DFT results

| Formula | Space group | Functional | Lowest Γ-point phonon frequency excluding acoustic modes (imaginary reported as negative) [cm⁻¹] |
|---|---|---|---|
| intermetallic MgScPt | #107 | optPBE-vdW | 138.7 |